Calculated properties

| Compound | Case | Functional | Remark | Result |
|---|---|---|---|---|
| one molecule of O₂ on a pristine free-standing double layer of hexagonal SiO₂ | - | r2SCAN+rVV10 | - | ZPE correction (permeation TS minus free-gas reference) 0.049 eV |
| gaseous SiH2(SMe)⁺ | singlet, cation of: dihydrido(methanethiolato)silicon | ωB97X-D3(BJ) | - | energy of zero-point vibrations 1.534 eV; min. harmonic vib. freq. 91 cm^-1; ω_max (harmonic) 3209 cm^-1 |
| H at an interstitial site in amorphous In-Ga-Zn oxide (In:Ga:Zn = 4:2:3 at. ratio) | electron chemical potential at the CBM, ½H₂ as the reservoir | HSE | a learned potential made the glass; not checked against measurements | standard deviation over samples of the formation energy at the most stable site, charge +1 0.13 eV; σ(E_f) across samples (lowest-energy site, q = -1, only the hydride for q = -1) 0.38 eV |
| reaction of [Ge(OH)₅]⁻ with C₂H₂O₄ in water to give [Ge(C₂O₄)(OH)₃(H₂O)]⁻ and H₂O | ligand, in any protonation state: oxalate | r2SCAN-D4/SMD//B3LYP-D4 with 12 explicit outer waters | not checked against measurements, and ωB97M-V/SMD's mean absolute error on binding constants is 1.8 log units | base-10 logarithm of the equilibrium constant at 25 °C 10.6 |
| hafnon (HfSiO₄) | substitutional nitrogen on the oxygen site, charge +2, spin 1/2, about C1 symmetry, nucleus: Hf with 8 O at 2.03 to 2.49 Å, 3.4 Å from the atom with the most spin | PBEsol on HSE06 geometries | a lower, rearranged state exists | N↑ − N↓ in the atom's Voronoi cell 0.005 electrons |
| bare Mo(110) | reaction Mo(PhEt)2 → C16H19Mo* + H* (by C-H scission; Mo(PhEt)2 = bis(ethylbenzene)molybdenum) at a full inhibitor layer of acetylacetone (enol) (bound by Hacac → C5H7O2* + ½ H2; 3.3 per nm²), less one molecule per cell,, 1.54 nm² cell, gas at 10 Pa | transition-state theory on rev-vdW-DF2//r2SCAN+rVV10 | not checked against measurements; with estimated vibrations | Arrhenius activation energy at 250 °C, relative to the adsorbed state 0.61 eV; log10(k/s⁻¹) from the adsorbed state at 250 °C 6.6; log10 of the back-reaction rate constant in s⁻¹ at 250 °C 1.9; log10 of the reaction probability per impingement at T = 250 °C -5.3 |
| Hf₀.₅Zr₀.₅O₂:Y (Pca2₁, 12.5% cation-site substitution, 3.12% of O sites vacant for charge balance) | relaxed lattice parameters and positions (zero stress), one Hf₁₄Zr₁₄Y₄O₆₂ SQS, no configurational averaging | HSE06 on r2SCAN+rVV10 geometries | not checked against measurements | calculated electronic band gap (counting any defect levels) 5.3 eV |
| chlorine-covered silicon (001)-2×1 surface containing rebonded SB steps | reaction SiH2(g) + Cl* → SiH2Cl* (insertion in a surface bond) at a surface Si atom that is rebonded to a step, 4.73 nm² supercell | transition-state theory on rev-vdW-DF2//r2SCAN+rVV10 | not checked against measurements; a higher saddle may lie on the way; a structure isn't fully relaxed | decadic logarithm of the rate per available site in 1/s, from the gas phase over the barrier, at 1 Torr and 600 °C 4.7; decadic logarithm of the rate per available site in 1/s, from the gas phase over the barrier, at 1 Torr and 800 °C 4.3; decadic logarithm of the rate per available site in 1/s, from the gas phase over the barrier, at 1 Torr and 1000 °C 4.0 |